Simulation summary

Formula & Symmetry & Theory & Result \\
\hline
IrSi2 & Fm-3m & r2SCAN & states at the Fermi level per eV per atom of its element (Ir 5d) 0.28; states at the Fermi level per eV per atom of its element (Si 3p) 0.23 \\
K2Bi2SeS3 & P1 & r2SCAN+rVV10 & formation energy -0.89 eV per atom \\
C2AS & P2_1 & r2SCAN & hole mass (along a) 2.2 m_e; hole mass (along b) 6.2 m_e; hole mass (along c) 18 m_e \\
LaIrSb & I4_1md & r2SCAN+rVV10 & volume 24.9 Å³ per atom \\
Mg2ZnInGa & P2_1/m & r2SCAN & electrons per atom (filled shells, Zn 3d) 9.9; band centre from the Fermi level (filled shells, Zn 3d) -7.84 eV; electrons per atom (filled shells, In 5s) 1.5; band centre from the Fermi level (filled shells, In 5s) -5.53 eV; electrons per atom (filled shells, In 5p) 2.8; band centre from the Fermi level (filled shells, In 5p) -2.58 eV \\
NaPu2F8 & P-1 & r2SCAN+U & sizes of spin moments (with spin-orbit coupling, Pu) 3.86 μB; net spin moment (with spin-orbit coupling) 8.69 μB per formula unit \\
CeB2O4Cl & P-1 & HSE06 & sizes of the largest moments within atomic spheres (Ce) 0.94 μB \\
protactinium pentoxide & C2/c & r2SCAN & nearest neighbours (Pa–O) 2.01 Å \\